yttrium scandium gallium oxide Y5ScGa2O2 (space group #38) / GAM / D(E) averaged from about 0.2 eV below to about 0.2 eV above EF: 0.780 states/eV per atom
zirconium niobium silicide Zr2NbSi2 (space group #127), ε_[110] = -3.6%, uniaxial / r2SCAN / D(E) averaged from about 0.2 eV below to about 0.2 eV above EF: 0.389 states/eV per atom / elastic strain energy: 20.41 meV per atom / uniaxial stress (+ tensile, − compressive): -10.13 GPa
A15 Cr3Rh (space group Pm-3n), +1% biaxial strain in the (001) plane / HSE06 / D(E) averaged from about 0.2 eV below to about 0.2 eV above EF: 0.794 states/eV per atom / elastic strain energy: 4.184 meV per atom / average of the two in-plane principal stresses (tension taken as positive): 5.770 GPa
hafnium cobalt silicide HfCoSi (space group #166), in the VCoSi lattice / PBEsol / D(E) averaged from about 0.2 eV below to about 0.2 eV above EF: 0.392 states/eV per atom / isotropic shear modulus μ (Hill approximation): 90.82 GPa / VRH Young's modulus: 248.4 GPa / C11: 417.4 GPa / C12: 264.7 GPa / C13: 270.0 GPa
niobium nickel silicide NbNiSi (space group #129) / BEEF-vdW / D(E) averaged from about 0.2 eV below to about 0.2 eV above EF: 0.818 states/eV per atom / energy per atom referenced to the Pnma structure: 39.48 meV per atom
PbWF6 (space group I4/m) / PBEsol / D(E) averaged from about 0.2 eV below to about 0.2 eV above EF: 1.905 states/eV per atom
V6RuCo (space group Pm-3) / LDA / D(E) averaged from about 0.2 eV below to about 0.2 eV above EF: 0.898 states/eV per atom
niobium titanium nitride NbTiN (space group #129), in the NbCrN lattice / r2SCAN / D(E) averaged from about 0.2 eV below to about 0.2 eV above EF: 0.740 states/eV per atom / C11: 494.7 GPa / C12: 282.2 GPa / C13: 333.7 GPa / C44: 134.0 GPa
hafnium molybdenum nitride Hf2Mo3N4 (space group #164) / PBEsol / D(E) averaged from about 0.2 eV below to about 0.2 eV above EF: 0.450 states/eV per atom
cobalt nickel silicide CoNi5Si3 (space group #119), in the CoPt5Si3 lattice / rev-vdW-DF2 / D(E) averaged from about 0.2 eV below to about 0.2 eV above EF: 0.612 states/eV per atom
WRu4NiAl2 intermetallic (space group #166), -1.2% (10-10) biaxial strain / PBEsol / D(E) averaged from about 0.2 eV below to about 0.2 eV above EF: 0.693 states/eV per atom / elastic strain energy: 5.656 meV per atom / average of the two in-plane principal stresses (tension taken as positive): -5.782 GPa
hafnium zirconium iridium boride HfZrIr6B (space group #216), (001) biaxial strain, ε∥ = +3%, ε⊥ = 0 / BEEF-vdW / D(E) averaged from about 0.2 eV below to about 0.2 eV above EF: 0.454 states/eV per atom
InSb (space group P63/mmc) / HSE06 / D(E) averaged from about 0.2 eV below to about 0.2 eV above EF: 0.422 states/eV per atom / average vF: 9.841 10⁵ m/s
Ni8Al (space group I4/mmm) / PBEsol+SOC / D(E) averaged from about 0.2 eV below to about 0.2 eV above EF: 1.364 states/eV per atom / max. atomic spin moment ms: 0.394 Bohr magnetons / largest magnitude of the atomic orbital moment μL: 0.029 Bohr magnetons
HfTa intermetallic (space group #221) / HSE06 / D(E) averaged from about 0.2 eV below to about 0.2 eV above EF: 1.649 states/eV per atom / average vF: 4.549 10⁵ m/s
titanium chromium nitride Ti2CrN3 (space group #139) / OFR2 / D(E) averaged from about 0.2 eV below to about 0.2 eV above EF: 0.355 states/eV per atom / spin polarisation of the electronic states near the Fermi level: -19.32 % / max. atomic spin moment ms: 2.266 Bohr magnetons
NbRb2Br2I4 (space group #139) / HSE06 (remark: doubtful: a missing or small moment may come from starting with too little spin, or none) / D(E) averaged from about 0.2 eV below to about 0.2 eV above EF: 0.443 states/eV per atom
V2NbCo3 intermetallic (space group #123) / r2SCAN+SOC / D(E) averaged from about 0.2 eV below to about 0.2 eV above EF: 0.880 states/eV per atom / max. atomic spin moment ms: 1.420 Bohr magnetons / largest magnitude of the atomic orbital moment μL: 0.035 Bohr magnetons
Mn5CoNi intermetallic (space group #160) / SG4 / D(E) averaged from about 0.2 eV below to about 0.2 eV above EF: 1.469 states/eV per atom
palladium selenide Pd6Se (space group #166), ε_[1-100] = -1%, uniaxial / PBEsol (remark: doubtful: the average over energy may be far from the value at the Fermi level itself, and can even change the other way) / D(E) averaged from about 0.2 eV below to about 0.2 eV above EF: 0.791 states/eV per atom
Ta6Mo (space group I4/mmm), -4.5% biaxial strain in the (110) plane, other dimensions held / r2SCAN / D(E) averaged from about 0.2 eV below to about 0.2 eV above EF: 1.018 states/eV per atom / elastic strain energy: 114.4 meV per atom / average of the two in-plane principal stresses (tension taken as positive): -25.51 GPa
Ca2N2I (space group #15) / r2SCAN / D(E) averaged from about 0.2 eV below to about 0.2 eV above EF: 0.397 states/eV per atom
W2B (space group I4/mcm), -1.5% uniaxial strain along [001] / TPSS / D(E) averaged from about 0.2 eV below to about 0.2 eV above EF: 0.590 states/eV per atom
Nb4MnCrB4 (space group P4/m) / r2SCAN+rVV10 / D(E) averaged from about 0.2 eV below to about 0.2 eV above EF: 0.333 states/eV per atom
GeTa4C4Sn (space group I-4) / LDA / D(E) averaged from about 0.2 eV below to about 0.2 eV above EF: 0.581 states/eV per atom
TaNbMo8 intermetallic (space group #83) / PBEsol / D(E) averaged from about 0.2 eV below to about 0.2 eV above EF: 0.507 states/eV per atom
In4SeS (space group #38) / HSE06 / D(E) averaged from about 0.2 eV below to about 0.2 eV above EF: 0.174 states/eV per atom
lead telluride PbTe2 (space group #140) / LDA / D(E) averaged from about 0.2 eV below to about 0.2 eV above EF: 0.182 states/eV per atom / isotropic shear modulus μ (Hill approximation): 17.46 GPa / VRH Young's modulus: 46.77 GPa / C11: 69.82 GPa / C12: 54.82 GPa / C13: 35.38 GPa
Co2Ni7 (space group P-31m) / PBEsol / D(E) averaged from about 0.2 eV below to about 0.2 eV above EF: 1.254 states/eV per atom / spin polarisation of the electronic states near the Fermi level: -74.90 % / max. atomic spin moment ms: 1.676 Bohr magnetons
molybdenum cobalt nickel silicide Mo3Co2NiSi3 (space group #156) / r2SCAN+rVV10 / D(E) averaged from about 0.2 eV below to about 0.2 eV above EF: 0.533 states/eV per atom
LaMnAl intermetallic (space group #74) / PBEsol / D(E) averaged from about 0.2 eV below to about 0.2 eV above EF: 0.985 states/eV per atom / max. atomic spin moment ms: 3.106 Bohr magnetons
CaIrAl4Si2 (space group P4/mmm), +1.2% shear strain between [100] and [001] / HSE12 / D(E) averaged from about 0.2 eV below to about 0.2 eV above EF: 0.127 states/eV per atom